Within optB88-vdW, C2N2O6S2 [C2/c] (at 6 GPa) is found to have an electron effective mass of 2.48 m₀.

Within r2SCAN, Hf4ZrSnN8 [Amm2] (-1.2% uniaxial strain along [010]) is found to have a distance from Sn to its farthest first-shell neighbor of 2.352 Å and a mean transverse strain ε_trans of 0.197 %.

Within r2SCAN, V2Ga [Cmcm] is found to have a crystallographic density Dx of 6.976 g/cm³, an average nearest-neighbor distance ⟨dNN⟩ of 2.565 Å, a unit-cell parameter a of 4.084 Å, a unit cell dimension b of 12.04 Å, a lattice constant c of 3.323 Å and a mean Ga-site bond distance (CN = 14) of 2.798 Å.

Within PET-OMat-S (machine-learned potential), Ag3BiSe4 [Pc] is found to have an atomic volume of 29.2 Å³ per atom.

Co3Pd5 [Pmm2] was studied in EAM (force field), where its atomic volume equals 13.6 Å³ per atom.

Within r²SCAN+D3(BJ), GaAs5Se6Te3 [P3m1] (-1.5% biaxial strain in the (0001) plane) is found to have a strain along the (0001) plane normal of 1.604 %.

Within LDA, Sr5CaO6 [C2/m] (remark: doubtful: it includes the strain energy of another functional's geometry) is found to have a ΔHf of -3.28 eV atom⁻¹.

Mn3Fe2Co [Pm] was studied in PBEsol, where its atomic volume equals 10.7 Å³ per atom.

Within LDA, CsAlAsH [P3m1] (+0.8% biaxial strain in the (0001) plane) is found to have a hole effective mass (harmonic mean over directions) of 1.160 m₀, a total energy per atom referenced to zero strain of 0.739 meV per atom and an avg. in-plane stress (+ = tension) of 0.734 GPa.

Within r2SCAN, ZrNb2Mn [P4/mmm] (+1.5% uniaxial strain along [110]) is found to have an atomic volume of 17.4 Å³ per atom.

Within rSCAN, MnAuIn [I4mm] is found to have a magnetic moment of 1.31 μ_B/atom.

Ti3SiC [Pm-3m] was studied in SevenNet-l3i5 (machine-learned potential), where its isotropic shear modulus μ (Hill approximation) equals 73.00 GPa, its Hill-averaged Young's modulus equals 189.6 GPa, its stiffness matrix element C11 equals 324.0 GPa, its stiffness matrix element C12 equals 73.02 GPa, its stiffness matrix element C44 equals 49.97 GPa and its Poisson's ratio (Hill) equals 0.298.

CoPt2Ni9 [P-3m1] (-1% biaxial strain in the (0001) plane) was studied in r2SCAN, where its magnetic moment equals 0.81 μ_B/atom.

Within r2SCAN, Lu6Se5 [C2/m] (+0.8% biaxial strain in the (001) plane) is found to have a distance from Lu to its farthest first-shell neighbor of 2.924 Å and a strain along the (001) plane normal of -0.814 %.

Within HSEsol+SOC, PtCuAl2 [Cmme] is found to have an electronic DOS in a window of about ±0.2 eV centered on the Fermi energy of 0.177 states/eV per atom.

Within r2SCAN, KNa2PO4 [I-42m] is found to have an atomic volume of 13.8 Å³ per atom.

Within LDA, VRu4Ge3 [I4/mmm] (remark: doubtful) is found to have a spin polarization near the Fermi level of 71.09 %.

HgAsP [P3m1] was studied in vdW-DF3-opt1 (remark: without LO-TO splitting), where its top zone-centre optical mode equals 411 cm^-1.

Within HSE06, HfNb2Si3Ge3 [C2] is found to have an electronic DOS in a window of about ±0.2 eV centered on the Fermi energy of 0.187 states/eV per atom.

Ge2SnSiO8 [Pmmm] (-2% uniaxial strain along [001]) was studied in GW (G0W0 from PBEsol), where its theoretical minimum direct band gap equals 3.963 eV.

Within PBEsol, Fe3Ir [Immm] is found to have an atomic volume of 12.1 Å³ per atom.

BiAsSe [Pnma] was studied in r²SCAN+D3(BJ), where its theoretical bandgap equals 0.00 eV.

Within r2SCAN, RbMg4Bi3 [P4/mmm] is found to have a ΔHf of -0.48 eV atom⁻¹.

Cs2GeClBr3 [Immm] was studied in PET-OMAD-S (machine-learned potential), where its lowest ω_opt(Γ) (< 0 if imaginary) equals -96.31 cm^-1.